{"compound": "InAl4PAs4", "space_group": "Cm", "method": "r2SCAN", "lattice constant a [Å]": 13.41, "lattice constant b [Å]": 4.039, "lattice constant c [Å]": 9.919}
{"compound": "(101̄0) ZrPtSi surface", "space_group": "P6̄2m", "system": "15.1 Å thin film", "method": "r2SCAN", "mean distance to the nearest neighbour [Å]": 2.554, "distance between the film's outermost nuclei [Å]": 13.72, "shortest distance between two atoms [Å]": 2.360}
{"compound": "(101̄0) Sc₄Ni₂ZnGa surface", "space_group": "R3̄m", "system": "6.6 Å thin film", "method": "PBEsol", "work function [eV]": 3.37}
{"compound": "BaSrF₂", "system": "(112̄0) slab, approximately 9 Å thick, indexed in the ordered unit cell, with Mg on the outermost Ba sites", "method": "PBEsol", "density of states within about 0.2 eV of the Fermi level [states/eV per atom]": 0.403}
{"compound": "BaSrTa₂N₂O₄", "space_group": "Cm", "method": "PBEsol", "onset of strong absorption (10 per μm) [eV]": 1.905, "reflectance at 589 nm [%]": 26.49, "refractive index at 589 nm": 2.982, "extinction coefficient at 589 nm": 0.608, "refractive index at 193 nm": 1.938, "extinction coefficient at 193 nm": 1.067}
{"compound": "CaCo2Si2", "system": "(100) film, about 10 Å thick, with Pd for the outermost Co", "method": "PBEsol", "mean distance to the nearest neighbour [Å]": 2.417, "height between the outermost atoms [Å]": 8.004, "distance from a replaced site to the nearest atom of the rest of the film [Å]": 2.297}
{"compound": "(0 0 1) Rh₂MoO₆ surface", "space_group": "P4₂/mnm", "system": "18.0 Å thin film", "method": "r2SCAN", "density of states within about 0.2 eV of the Fermi level [states/eV per atom]": 0.339}
{"compound": "(0 1 0) RaMg₂S₃ surface", "space_group": "Immm", "system": "7.8 Å thin film", "method": "r2SCAN", "electron affinity [eV]": 2.35}
{"compound": "InGeTe", "space_group": "R3̄m", "system": "In-site Pb, 1 out of 8", "method": "r2SCAN+D3(BJ)", "substitution energy [eV]": 1.14}
{"compound": "Cu₂SiO₃", "space_group": "Cmc2₁", "method": "RS-DDH", "calculated widest gap near the Fermi level [eV]": 3.574, "calculated gap between filled and empty levels [eV]": 3.574}
{"compound": "Al₃NP₂", "space_group": "Imm2", "system": "N-site Ge, 1 out of 9", "method": "r2SCAN", "remark": "doubtful", "substitution energy [eV]": 4.14}
{"compound": "V14MoIr", "space_group": "P4/mmm", "system": "neutral V vacancy (site 2 of 5), 32-atom cell, from the pure elements", "method": "r2SCAN+SOC", "remark": "doubtful: it includes the strain energy of another functional's geometry", "formation energy [eV]": 2.46}
{"compound": "Ti₂Co₂Ni₂GaAl", "space_group": "P4̄m2", "method": "PBEsol", "density of states within about 0.4 eV of the Fermi level [states/eV per atom]": 0.885, "spin polarisation near the Fermi level [%]": -0.66, "largest spin moment on one atom [μB]": 0.054}
{"compound": "(0 1 0) SbAlTe₃ surface", "space_group": "P2₁/m", "system": "8.1 Å thin film", "method": "HSE06", "remark": "doubtful: it includes the strain energy of another functional's geometry", "surface energy [J/m2]": 0.05}
{"compound": "Hf3Co2Cu", "space_group": "P4/mmm", "system": "(110) surface, 4.4 Å film", "method": "HSE06", "calculated band gap [eV]": 0.00}
{"compound": "Gd₂Cl₃ (gadolinium sesquichloride)", "space_group": "C2/m", "method": "PBEsol", "lattice constant a [Å]": 15.08, "lattice constant b [Å]": 3.884, "lattice constant c [Å]": 10.18}